DFT results

Compound  Theory  Result
Σ5(310) grain boundary in copper with sulfur segregated to interstitial site 1  r2SCAN (VASP, on a learned potential's structure, coarse mesh)  segregation energy per defect -0.716 eV; GB energy 0.402 J/m²
Ru (20-21) GB with O_i (site 1) + O_i (site 3) + O_Ru (tight site)  PET-MAD (a learned potential)  segregation energy per defect -1.37 eV; GB energy -1.92 J/m²; excess free volume 1.18 Å
(10-12) GB in Ru with O and C interstitials at sites 1 and 3 respectively  PET-MAD (a learned potential)  segregation energy per defect -0.8 eV; GB energy -0.753 J/m²; excess free volume 0.926 Å
(10-12) grain boundary in ruthenium with carbon occupying interstitial position 2  PET-MAD (a learned potential)  segregation energy per defect -0.798 eV; excess free volume 0.332 Å
Σ5(310) grain boundary in molybdenum with one carbon atom in interstice 2 and another replacing the host atom at the spacious site, in a 2-fold supercell  r2SCAN (our DFT code, relaxing)  segregation energy per defect -0.342 eV; excess free volume 0.718 Å
(11-24) Ru GB with S solute occupying the substitutional site with less free volume  PET-MAD (a learned potential)  segregation energy per defect -0.601 eV; GB energy 1.40 J/m²; excess free volume 0.685 Å
a Σ5(210) grain boundary in Co with B in hole 1 and B in hole 3  PET-OMATPES (a learned potential)  segregation energy per defect -1.71 eV; GB energy -2.46 J/m²; excess free volume 0.853 Å
S–O co-doped Σ13(510) boundary of molybdenum (S in interstice 1, O substituted for Mo at the small-volume site)  PET-MAD (a learned potential)  segregation energy per defect -2.23 eV; excess free volume 0.947 Å
a (10-14) grain boundary in Ru, second form, with its tight atom taken out, in a 3-fold cell  PET-MAD (a learned potential)  segregation energy per defect -1.31 eV; GB energy 1.77 J/m²; excess free volume 0.266 Å
Σ5(210) GB in Cu with interstitial C at site 1, substitutional C at the expanded site and the compressed site left vacant  r²SCAN  segregation energy per defect -1.25 eV; GB energy -1.87 J/m²; excess free volume 1.73 Å; specific GB resistivity γ 1.993 fΩ m²
Σ5(210) Ir GB with P_Ir at the compressed site  PET-MAD (a learned potential, grain ang: 16, relaxed ang: 12)  segregation energy per defect -0.916 eV; GB energy 0.541 J/m²; excess free volume 1.07 Å
Σ5(310) Mo GB with S_Mo at the compressed site  PET-MAD (a learned potential)  segregation energy per defect -2.56 eV; GB energy -0.965 J/m²; excess free volume 0.746 Å
Σ13(134) grain boundary in Cu with S in hole 1 and C in hole 2 and O for its roomy atom  r²SCAN  segregation energy per defect -0.886 eV; GB energy -0.348 J/m²; excess free volume 1.28 Å
Σ5(310) grain boundary in copper with oxygen segregated to interstitial site 3  PET-MAD (a learned potential)  segregation energy per defect -1.10 eV; GB energy 0.0736 J/m²; excess free volume 0.708 Å
Σ13(510) tungsten grain boundary with P substituted at the spacious site and one B atom in interstitial void 1  r²SCAN  segregation energy per defect -2.21 eV; excess free volume 1.16 Å; specific GB resistivity γ 1.056 fΩ m²
Σ5(310) GB of W (3-fold cell) interstitially co-doped with Si at position 2 and C at position 3  PET-MAD (a learned potential)  segregation energy per defect -1.22 eV; excess free volume 0.589 Å
(20-23) GB in Ru with interstitial C at site 1, S substituting for Ru at the expanded site and the Ru atom at the compressed site removed  r2SCAN (our DFT code, on a learned potential's structure, coarse mesh)  segregation energy per defect -1.82 eV; GB energy 0.517 J/m²
Σ13(320) grain boundary in rhodium with nitrogen replacing the host atom at the compressed site  PET-MAD (a learned potential)  segregation energy per defect 0.407 eV; GB energy 1.67 J/m²; excess free volume 0.702 Å
Σ5(310) grain boundary in Mo with O at interstitial site 3, substitutional C at the expanded site and a vacancy at the compressed site  PET-MAD (a learned potential)  segregation energy per defect -1.54 eV; GB energy -0.365 J/m²; excess free volume 1.84 Å
Ru (20-23) grain boundary with interstitial O at sites 1 and 2 and substitutional S at the tight site  PET-MAD (a learned potential)  segregation energy per defect -1.54 eV; GB energy -0.946 J/m²; excess free volume 0.975 Å
a Σ3 twist (110) grain boundary in Mo with O in hole 3 and O for its tight atom  PET-MAD (a learned potential)  segregation energy per defect -2.29 eV; GB energy -2.83 J/m²; excess free volume 0.579 Å
Σ5(310) grain boundary in Cu with S at interstitial site 1 and O at interstitial site 2  r²SCAN  segregation energy per defect -1.32 eV; GB energy -1.12 J/m²; excess free volume 1.33 Å
(10-15) grain boundary in ruthenium with fluorine occupying interstitial position 1  PET-MAD (a learned potential)  segregation energy per defect -2.55 eV; GB energy 0.443 J/m²; excess free volume 0.523 Å
Σ5(210) grain boundary in rhodium with carbon segregated to interstitial site 1  r2SCAN (VASP, on a learned potential's structure, coarse mesh)  segregation energy per defect -0.327 eV; GB energy 1.10 J/m²
Σ13(510) molybdenum grain boundary containing one spacious-site vacancy and one compressed-site vacancy per 3-fold cell  PET-MAD (a learned potential)  segregation energy per defect 0.0592 eV; GB energy 2.83 J/m²; excess free volume 0.406 Å
Σ13(510) copper grain boundary containing a monovacancy at the compressed site, O substituted at the spacious site and one C atom in interstitial void 1  r²SCAN  segregation energy per defect -0.82 eV; excess free volume 1.05 Å; specific GB resistivity γ 0.4851 fΩ m²
Σ19(331) boundary in cobalt with sulfur occupying interstitial position 1  PET-OMATPES (a learned potential)  segregation energy per defect -1.22 eV; GB energy -0.0675 J/m²; excess free volume 0.985 Å
a Σ17(530) grain boundary in Ir, second form, with its tight atom taken out  PET-MAD (a learned potential)  segregation energy per defect -0.768 eV; GB energy 2.17 J/m²; excess free volume 0.488 Å